DFT results

With PBEsol, we obtain for hexagonal LiAlC in P6₃/mmc, hexagonal a c33 of 40.09 GPa, a c44 of 49.35 GPa, a ν_H of 0.216, a longitudinal wave velocity of the polycrystalline aggregate of 8.089 km/s, a transverse sound velocity v_t of the polycrystalline aggregate of 4.866 km/s and an elastic Debye temperature θ_D of 706.7 K.